DFT results

DFT-r2SCAN predicts that an ordered alloy with silicon at a site fraction x = 1/8 on the nitrogen sublattice of TiN [#225] (neutral Ti8N7Si cell of symmetry Fm-3m, in tension along [100], other stresses relaxed) has a volume change at 15% tensile strain of 10.1 %, a volume change at 17.5% tensile strain of 11.8 % and a volume change at 20% tensile strain of 13.5 %.

DFT-r2SCAN gives Ca impurity at the bcc Mo Σ7 (321)[-111] symmetric tilt GB (A = 0.93 nm² per solute) (remark: not checked against measurements) a segregation energy to the free surface, referenced to a substitutional solute in bulk Mo, without solute migration to another surface site after cleavage (negative favours segregation) of -3.32 eV.

DFT-r2SCAN predicts that an O atom (bonded to 3 Ga; 2.33 Å from the defect) at an O vacancy with one H 2.8 Å away (charge -1; as H on metal; the missing O was bonded to 3 Ga; the metals nearest to the vacant site are Ga at 1.5 Å, Ga at 1.6 Å, Ga at 2.3 Å, Ga at 2.9 Å and Ga at 3.1 Å) in amorphous gallium-zinc oxide (5:1 Ga:Zn) (remark: not checked against measurements; a learned potential made the glass; metals trap two of the electrons; without the cell's charged background, about 0.2 eV higher per unit of positive charge; with the core hole its sign may differ) has an initial-state ΔBE(O 1s) vs. the O mean in the defect-free film of 0.39 eV and an initial-state O 1s core-level shift (CLS) from the same atom's binding energy in the pristine structure of -0.32 eV.

LC-ωPBE-D3(BJ)/SMD//B3LYP-D4 predicts that the aqueous Si(GeH3)(OH)2-GeH3 + HF reaction (Si–Ge cleavage, SiGe cluster model) (no further explicit waters, etchant at 1 mol/L, direct path with no adduct) (remark: this method missed its lab check) has a ΔG(separated reactants → reactant complex) at 25 °C of 4.4 kJ mol⁻¹, a Gibbs free energy of the transition state (Si–F formation, Si–Ge cleavage and H transfer) relative to the separated reactants at 25 °C of 159.5 kJ mol⁻¹ and a relative Gibbs energy of the post-reaction complex (25 °C, separated reactants as zero) of -112.4 kJ mol⁻¹.

ωB97M-V/C-PCM//B3LYP-D4 predicts that oxidation of the Si-H bond of SiH2(SiH3)-H by H2O2 in HF-containing aqueous solution, SiH2(SiH3)-H modelling Si (multi-step oxidation pathway, 3 extra explicit waters, 1 mol L⁻¹ pre-associated etchant) (remark: this method missed its lab check; the change with temperature is unreliable) has a log10 k (Eyring, per bond, k in s⁻¹, 80 °C, 1 M preassociated etchant) of -11.0.

rev-vdW-DF2 predicts that the band of the Si-O stretch of O bonded to Hf and Si (mixed with the Hf-O stretch of O bonded to Hf and Si; one mode per cell) at the reacting site after the step O-H* + HfI4 → O-HfI3* + HI on hydroxylated (101) face of α-cristobalite SiO2 with 4.9 OH nm⁻² present as single silanols (simulation cell of 1.6 nm²) (remark: the product may have lower forms) has a ⟨d⟩ of the stretching bonds of 1.633 Å.

HSE06 ΔSCF on r2SCAN geometries gives the nearest metal to an H on metal at an O vacancy holding one H (charge -1; with two electrons trapped on metals) in amorphous indium gallium zinc oxide with an atomic ratio of In:Ga:Zn = 4:2:3 (remark: not checked against measurements; a learned potential made the glass; most sites may ionize in a larger cell; some sites include a lasting rearrangement of the glass; most sites are probably less stable than at charge +1) a site-to-site variation (1σ) in the In 3d core-level shift across the 6 sites where the atom in question is In of 0.30 eV.

r2SCAN ΔSCF on HSE06 geometries gives an Al atom (bonded to 4 O at 1.73 to 1.83 Å; 2.4 Å from the defect's centre; 0.8 Å into the amorphous Al2O3 from the interface) at an O vacancy with added H (charge +3; 1.2 Å into the amorphous In3GaZn2O8 from the interface) in a stack of amorphous In3GaZn2O8 capped with amorphous Al2O3 (remark: atoms' shifts narrowly missed their lab check; one small model of the interface; includes a wider rearrangement of the stack; atoms move off their sites; the passivant doesn't stay bonded at the defect; the frozen core made Al's shifts 12% off in test molecules) an Al 2p binding energy shift relative to the average inside the defect-free amorphous Al2O3 of 1.69 eV.